First-principles data

According to r2SCAN+rVV10, LiHgCl$_{3}$ (I$\bar{4}$m2) has a formation energy of -1.31 eV/atom. At the DFT (r2SCAN) level, LaYO3 (Cm) shows a formation energy of -3.74 eV/atom.